(101) face of α-cristobalite (SiO2) bearing 4.9 single silanols (≡Si–OH) per square nanometre, reaction O-H* + SiH2Me2 → O-SiHMe2* + H2 (first ligand exchange), 1.63 nm² cell | HSE06-D3(BJ)//r2SCAN+rVV10 with a CCSD(T) cluster correction (remark: not checked against measurements) | adsorption energy before reaction (negative if bound) -0.40 eV | reaction energy (from the separated reactants to the separated products) -1.31 eV | reaction energy (from the separated reactants to the adsorbed products, before desorption) -1.37 eV | desorption energy of the gaseous product 0.06 eV